Calculated properties

| Crystal | Space group | Case | Functional | Result |
|---|---|---|---|---|
| iron monoantimonide (FeSb) | P6<sub>3</sub>/mmc | - | DFT (PBE) | largest site-resolved magnetic moment 1.70 μ_B; saturation magnetic polarisation J<sub>s</sub> 0.00 T; magnitude of the spin polarization at the Fermi level 0.0 %; ferromagnetic stabilization energy relative to the lowest competing magnetic order -52 meV per magnetic atom |
| CaSiO2(OH)2 | Fdd2 | - | r2SCAN+rVV10 | formation enthalpy -2.5 eV atom⁻¹ |
| monoclinic indium orthoniobate | - | - | r2SCAN meta-GGA | net magnetic moment μ 0.0 μB/atom |
| AgSnF8 | P2/c | - | r2SCAN meta-GGA | volume 14 Å3/atom |
| SbS<sub>2</sub>ClF<sub>6</sub> | P1 | - | rev-vdW-DF2 | volume 19 Å3/atom |
| CsRbPaF<sub>7</sub> | Cmme | - | HSE06 hybrid DFT | theoretical electronic band gap 6.6 eV |
| AgNbF6 | R-3 | - | r2SCAN+U | net magnetic moment μ 0.0 μB/atom |
| ReGa<sub>2</sub>Ge | P4<sub>2</sub>nm | spin-paired calculation | DFT (PBE) | volume 19 Å3/atom |